Simulation summary

Hf<sub>2</sub>ZrTiSi<sub>4</sub> (Pm), biaxially strained by -1.5% in the (100) plane by PET-OMAD-S (machine-learned potential) -> energy relative to the unstrained cell 7.117 meV/atom, mean in-plane stress, positive in tension -4.778 GPa
Y<sub>2</sub>GaVO<sub>7</sub> (Cm), under uniaxial strain of -0.75% in the [010] direction by PBEsol -> energy relative to the unstrained cell 0.210 meV/atom, uniaxial stress, positive in tension -0.506 GPa
Zn<sub>2</sub>SnO<sub>4</sub> (Pbam), biaxially strained by -0.5% in the (001) plane by PBE -> energy relative to the unstrained cell 0.606 meV/atom, mean in-plane stress, positive in tension -1.204 GPa
NbWMo<sub>2</sub> (Pm), biaxially strained by +2% in the (001) plane by PET-OMAD-S (machine-learned potential) -> energy relative to the unstrained cell 12.92 meV/atom, mean in-plane stress, positive in tension 6.498 GPa
SnCSi<sub>6</sub> (P-42m), (001) biaxial strain, ε<sub>∥</sub> = -1.5%, ε<sub>⊥</sub> = 0 by PBEsol -> energy relative to the unstrained cell 6.147 meV/atom, mean in-plane stress, positive in tension -3.558 GPa
TlBiSe2 (R-3m), +1% biaxial strain in the (0001) plane by SevenNet-l3i5 (machine-learned potential) -> energy relative to the unstrained cell 0.900 meV/atom, mean in-plane stress, positive in tension 0.470 GPa
PdNi3 (P4/mmm), -3.6% uniaxial strain along [110] by CHGNet 0.3.0 (machine-learned potential) -> energy relative to the unstrained cell 5.005 meV/atom, uniaxial stress, positive in tension -3.338 GPa
IrO<sub>2</sub>, nanosheet, strained +2% along both in-plane axes by MACE-MPA-0 (machine-learned potential) -> energy relative to the unstrained cell 10.29 meV/atom, mean in-plane stress, positive in tension 2.782 N/m
Ruddlesden-Popper Sr<sub>3</sub>Fe<sub>2</sub>O<sub>6</sub>, biaxially strained by -2.4% in the (110) plane by PET-OMat-S (machine-learned potential) -> energy relative to the unstrained cell 13.04 meV/atom, mean in-plane stress, positive in tension -6.290 GPa
Na6SbBi (P-6m2), -0.5% uniaxial strain along [1-100] by LDA -> energy relative to the unstrained cell 0.033 meV/atom, uniaxial stress, positive in tension -0.199 GPa
InGaN2 (Cm), -1.5% uniaxial strain along [010], other dimensions held by GFN1-xTB (tight binding) -> energy relative to the unstrained cell 1.452 meV/atom, uniaxial stress, positive in tension -2.130 GPa
Sb2SSeI2 (P21/m), -1.6% uniaxial strain along [001] by PET-MAD-S 1.6+D3(BJ) (machine-learned potential) -> energy relative to the unstrained cell 0.490 meV/atom, uniaxial stress, positive in tension -0.327 GPa
GeSiN2O (P21), +0.75% biaxial strain in the (010) plane by MACE-MPA-0 (machine-learned potential) -> energy relative to the unstrained cell 1.042 meV/atom, mean in-plane stress, positive in tension 1.679 GPa
AgNiCu2Al4 (Pmmm), +4.5% biaxial strain in the (001) plane by PET-OMat-S (machine-learned potential) -> energy relative to the unstrained cell 7.558 meV/atom, mean in-plane stress, positive in tension 1.782 GPa
ordered MoSe<sub>0.25</sub>Te<sub>1.75</sub> (Pm), biaxially strained by -1.6% in the (001) plane by rev-vdW-DF2 -> energy relative to the unstrained cell 6.560 meV/atom, mean in-plane stress, positive in tension -2.644 GPa
ScGeSbTe<sub>4</sub> (R3m), (0001) biaxial strain, ε<sub>∥</sub> = +2%, ε<sub>⊥</sub> = 0 by r2SCAN+rVV10 -> energy relative to the unstrained cell 6.829 meV/atom, mean in-plane stress, positive in tension 1.781 GPa
2H-InAs, biaxially strained by +1% in the (0001) plane by PBE -> energy relative to the unstrained cell 1.885 meV/atom, mean in-plane stress, positive in tension 1.024 GPa
CaCdC<sub>2</sub>O<sub>6</sub> (R-3), biaxially strained by +0.5% in the (10-10) plane by PET-OMat-S (machine-learned potential) -> energy relative to the unstrained cell 0.213 meV/atom, mean in-plane stress, positive in tension 0.561 GPa
ordered GaP<sub>0.5</sub>Sb<sub>0.5</sub> (P-4m2), biaxially strained by +1.5% in the (001) plane by PET-MAD-S 1.6 (machine-learned potential) -> energy relative to the unstrained cell 3.337 meV/atom, mean in-plane stress, positive in tension 1.439 GPa
Sb<sub>2</sub>STe<sub>2</sub>, nanosheet, strained +0.75% along both in-plane axes by PET-OMat-S+D3(BJ) (machine-learned potential) -> energy relative to the unstrained cell 0.724 meV/atom, mean in-plane stress, positive in tension 0.511 N/m
Ti2TaCo6Al3 (Pmm2), +1.5% biaxial strain in the (001) plane, other dimensions held by MACE-MPA-0 (machine-learned potential) -> energy relative to the unstrained cell 6.878 meV/atom, mean in-plane stress, positive in tension 5.491 GPa
Hf<sub>2</sub>Ti<sub>3</sub>CN<sub>4</sub> (R3m), biaxially strained by -3% in the (0001) plane by MACE-MPA-0 (machine-learned potential) -> energy relative to the unstrained cell 32.87 meV/atom, mean in-plane stress, positive in tension -17.11 GPa
InAlO<sub>3</sub> (Cm), under uniaxial strain of -1.5% in the [001] direction by PBE -> energy relative to the unstrained cell 1.269 meV/atom, uniaxial stress, positive in tension -2.266 GPa
WVC<sub>2</sub> (Pmm2), (100) biaxial strain, ε<sub>∥</sub> = -2.25%, ε<sub>⊥</sub> = 0 by PET-MAD-S 1.6 (machine-learned potential) -> energy relative to the unstrained cell 21.96 meV/atom, mean in-plane stress, positive in tension -16.43 GPa
ordered K<sub>0.5</sub>Na<sub>0.5</sub>F (R-3m), +4.5% shear, axes [11-20] and [0001] by PBEsol -> energy relative to the unstrained cell 2.726 meV/atom, shear stress 1.258 GPa
anti-Ruddlesden-Popper Ca4Sb2O (I4/mmm), -2% biaxial strain in the (001) plane by r2SCAN -> energy relative to the unstrained cell 8.456 meV/atom, mean in-plane stress, positive in tension -2.671 GPa
GaAlO<sub>3</sub> (Cm), biaxially strained by +1.5% in the (001) plane by PBEsol -> energy relative to the unstrained cell 4.933 meV/atom, mean in-plane stress, positive in tension 5.260 GPa
IrPt<sub>2</sub>Ni<sub>5</sub>Si<sub>8</sub> (Pm), (001) biaxial strain, ε<sub>∥</sub> = +2.4%, ε<sub>⊥</sub> = 0 by PET-MAD-S 1.6 (machine-learned potential) -> energy relative to the unstrained cell 14.77 meV/atom, mean in-plane stress, positive in tension 8.852 GPa
Sr<sub>2</sub>HfTiO<sub>6</sub> (P4/mmm), +2.4% [001] uniaxial strain, lateral dimensions fixed by PBEsol -> energy relative to the unstrained cell 7.218 meV/atom, uniaxial stress, positive in tension 7.581 GPa
Hg<sub>6</sub>SeTe<sub>5</sub> (P3m1), +3.6% shear, axes [1-100] and [0001] by PBEsol -> energy relative to the unstrained cell 1.626 meV/atom, shear stress 0.429 GPa
MgZnO2 (R-3m), +1.2% uniaxial strain along [0001] by MACE-MPA-0 (machine-learned potential) -> energy relative to the unstrained cell 1.140 meV/atom, uniaxial stress, positive in tension 3.088 GPa
TiBi<sub>2</sub>S<sub>6</sub> (Fdd2), biaxially strained by +0.75% in the (001) plane by PBE -> energy relative to the unstrained cell 0.169 meV/atom, mean in-plane stress, positive in tension 0.100 GPa